Computed values

* cubic Y2O3, complex formed by Y-site Hf and Y-site Hf (HfY–HfY), charge -1, spin 1/2, on the Y site with 6 O at a mean 2.28 Å and the Y site with 6 O at a mean 2.28 Å, about C1 symmetry, nucleus: Y with 6 O at 2.22 to 2.40 Å, 3.8 Å from the atom with the most spin: r2SCAN on HSE06 geometries (remark: hardly checked against measurements for such a metal; the orbital term is left out, and may be large; the isotropic part lacks core polarization) isotropic hyperfine constant a of yttrium-89 -23.6 MHz, A_dip(⁸⁹Y) (A∥ = A_iso + 2A_dip) -3.22 MHz